Simulation summary

Compound & Space group & Case & Functional & Remark & me* [m_e] \\
\hline
N2S3Cl2 & P21 & sheet, 2 layers & r2SCAN+D4 & - & 0.96 \\
BaAgBiS3 & P21/m & - & r2SCAN & - & 0.40 \\
KCaBiI6 & P312 & - & r2SCAN+D3(BJ)+SOC & doubtful & 1.14 \\
Rb4KH5 & R-3m & - & LDA & doubtful & 0.46 \\
K3Ag3Sb2 & R-3m & - & vdW-DF3-opt2 & - & 0.24 \\
BaAl2S4 & P4/nbm & - & PBEsol & - & 0.50 \\
AuSbS2 & P-1 & - & HSE06 & - & 0.36 \\
Cd8Zn2S2Te5Se3 & C2 & - & PBEsol & - & 0.06 \\